First-principles data

According to HISS, O at an interstitial site near the interface between the MoS2 monolayer and its amorphous HfO2 overlayer (0.1 Å into the monolayer MoS2 from interface 1, bonded to 1 S at charge 0, bonded to 1 H + 1 Hf at charge -2) (remark: one site in one model; shallow levels aren't counted; the defect moves or rebonds away from this site) has a ground-state charge for an electron chemical potential at the VBM of monolayer MoS2 of 0.00 e and a stable defect charge at EC − EF = 0 in 1L MoS2 of -2 e.